At the r²SCAN+U level, orthorhombic Mn2ZrTaO8 (Cmmm, #65) shows an elastic stiffness constant C44 of 114 GPa, an elastic stiffness constant C55 of 62.0 GPa and an elastic stiffness constant C66 of 43.0 GPa.
According to r2SCAN, monoclinic ScMg2Pd2Zn2 (C2/m, #12) has an elastic stiffness constant C11 of 161 GPa, an elastic stiffness constant C12 of 66.0 GPa, an elastic stiffness constant C13 of 42.8 GPa, an elastic stiffness constant C22 of 162 GPa, an elastic stiffness constant C23 of 43.7 GPa and an elastic stiffness constant C33 of 154 GPa.
According to r²SCAN+U, triclinic CaLa2CoO6 (P-1, #2) has an elastic stiffness constant C24 of 22.1 GPa, an elastic stiffness constant C25 of 13.2 GPa, an elastic stiffness constant C26 of -17.4 GPa, an elastic stiffness constant C34 of -21.8 GPa, an elastic stiffness constant C35 of -13.9 GPa and an elastic stiffness constant C36 of -0.9 GPa.
According to r2SCAN, rhombohedral Au3SbS3 (R3c, #161) has an elastic stiffness constant C11 of 44.8 GPa, an elastic stiffness constant C12 of 19.1 GPa, an elastic stiffness constant C13 of 27.8 GPa, an elastic stiffness constant C33 of 52.1 GPa, an elastic stiffness constant C44 of 19.5 GPa and an elastic stiffness constant C14 of 1.5 GPa.